DFT results

Within DFT (PBEsol), monoclinic ordered Hf₀.₅Ti₀.₅O₂ in C2/m (-1.5% [010] uniaxial strain) is found to have a longest distance from Hf to its first shell of neighbours of 2.151 Å and a mean transverse strain of 0.565 %.

Hf2NiCu in Amm2 (+0.8% biaxial strain in the (010) plane) was studied in DFT (PBEsol), where its longest distance from Hf to its first shell of neighbours equals 2.757 Å.